Computed values

Q: What does r2SCAN give for rhombohedral Al6 Ni1 Si4 Y2 in R-3m?
A: The formation energy is -0.46 eV/atom.

Q: What does r²SCAN shifted to the HSE06 gap give for orthorhombic B2 N4 Sr3 in P212121?
A: The refractive index at long wavelengths is 1.99, the electronic permittivity is 3.95, the refractive index at 589 nm is 2.05, the birefringence at long wavelengths is 0.204, the birefringence at 589 nm is 0.231 and the Abbe number is 23.

Q: What does r2SCAN give for tetragonal Ga1 La1 O3 in I4/mcm?
A: The electrons per atom (filled shells, La 5d) is 1.1, the band centre from the valence band top (filled shells, La 5d) is -2.32 eV, the electrons per atom (filled shells, La 4f) is 0.2, the band centre from the valence band top (filled shells, La 4f) is -1.51 eV, the electrons per atom (filled shells, Ga 4s) is 0.5 and the band centre from the valence band top (filled shells, Ga 4s) is -5.90 eV.

Task: estimate the r2SCAN result for tetragonal Au4 Ga3 Pd1 Sr2 in P-4m2.
Answer: states at the Fermi level 0.39 per eV per atom

Task: estimate the r2SCAN result for cubic Li2 Mg1 Tl1 in Fm-3m.
Answer: reflectance (450 nm) 77 %, reflectance (550 nm) 74 %, reflectance (633 nm) 55 % and reflectance (650 nm) 53 %

Task: estimate the r2SCAN result for hexagonal B8 Ir6 Ta7 in P6/m.
Answer: nearest neighbours (B–B) 1.85 Å, nearest neighbours (Ir–B) 2.29 Å and nearest neighbours (Ta–B) 2.39 Å

Q: What does r2SCAN give for triclinic F1 O2 V1 in P1?
A: The volume is 12.1 Å³/atom.

Task: estimate the r2SCAN result for tetragonal Ag1 Ca2 Cu1 in P4/mmm.
Answer: mean Bader basin volume (Ca) 15.0 Å³, mean Bader basin volume (Cu) 30.4 Å³ and mean Bader basin volume (Ag) 33.8 Å³